## Fe5Pt5Pd2 [C2/m, monoclinic], (100) face, 12.1 Å thick film
EAM (force field) results
surface energy per unit area: 2.44 J m⁻²

## Sc3HfC2S2 [P3m1], Se substituting for S (next to 3 Hf and 3 Sc), 1 in 8
HSE06 results
N(E) within ~0.4 eV of EF: 0.219 states/eV per atom

## PdNi5 [P-3m1, trigonal], (10-10) face, 8.8 Å thick film
vdW-DF2 results
remark: doubtful: it includes the strain energy of another functional's geometry
surface energy per unit area: 1.44 J m⁻²

## Sr2ZnGa3Al4 [P-4m2, tetragonal], Hg_Ga (4-fold site), 1-in-12 replacement
optB88-vdW results
N(E) within ~0.4 eV of EF: 0.262 states/eV per atom

## SrRuFeO6 [P312, trigonal], (11-20) face, 7.6 Å thick film
PBEsol results
remark: doubtful
surface energy per unit area: 0.79 J m⁻²

## PuCoC2 [Amm2], (010) surface, 11.2 Å film
rVV10 results
remark: doubtful
magnetic moment: 1.24 μ_B/atom

## MoCr2 [Fd-3m, cubic], vanadium incorporated on the chromium sublattice, 1-in-16 replacement
r²SCAN-L results
N(E) within ~0.4 eV of EF: 1.310 states/eV per atom

## Hf3N [P6_322, hexagonal]
SCAN results
volume per atom: 16.9 Å³/atom

## BaMnP2Se8 [P-3], (10-10) surface, 10.5 Å film
PBEsol results
ionization energy: 5.47 eV

## Pb6STe5 [P-3m1, trigonal], (10-10) face, 3.9 Å thick film
HSE06 results
surface energy per unit area: 0.38 J m⁻²

## AgS2 [Cc], Te substituting for S (site 4 of 4), 1 in 24
HSE06 results
computed max. energy gap near EF: 1.980 eV
computed ε(lowest unoccupied) − ε(highest occupied): 1.980 eV

## AlAsO4 [Cmmm, orthorhombic], N_O (next to 2 Al and 1 As), 1-in-32 replacement
r²SCAN results
net spin magnetization integrated over the cell: 1 μB
maximum spin magnetic moment on a single atom: 0.670 μB

## Al8C3N4 [R-3m, rhombohedral]
HLE17 results
N(E) within ~0.4 eV of EF: 0.079 states/eV per atom

## Ti4Nb3 [I4/mmm, tetragonal], (110) face, 9.2 Å thick film
HISS results
N(E) within ~0.2 eV of EF: 1.143 states/eV per atom

## Bi3GaO6 [P2_1/c, monoclinic], (001) face, 8.1 Å thick film
HSE06 results
ionization energy: 5.82 eV

## V10Mn [C2/m], (100) surface, 13.7 Å film
r²SCAN results
work function Φ: 3.86 eV

## Tl2MnSnTe4 [I-42m, tetragonal]
PBEsol results
remark: not the ground state
magnetic moment: 0.62 μ_B/atom

## HgSbTeI [Cm, monoclinic], (010) face, 6.4 Å thick film
HISS results
electron affinity (EA): 3.93 eV

## delta-WN, B_N, 1-in-18 replacement
PBEsol results
substitution energy E_sub: -1.23 eV

## beta-Ta2N
r²SCAN results
a-axis length: 5.298 angstrom
c: 4.937 angstrom
lab value: a = 5.255, c = 4.919 Å (trigonal)

## 6H-ZnS [P63mc]
r²SCAN+rVV10 results
computed max. energy gap near EF: 2.728 eV
computed ε(lowest unoccupied) − ε(highest occupied): 2.728 eV
lab value: band gap 3.84 eV (6H)

## Hf2WGa2 [P4/mbm, tetragonal], W_Hf^×, 30-atom cell, μi = μi(pure element)
PBEsol results
formation energy E_f: 1.20 eV

## In5GaP5Sb [Pmm2, orthorhombic]
HSE06 results
computed max. energy gap near EF: 0.785 eV
computed ε(lowest unoccupied) − ε(highest occupied): 0.785 eV

## La2Ni4AgSb3 [P-4m2, tetragonal]
MACE-MPA-0 (machine-learned potential) results
volume per atom: 20.0 Å³/atom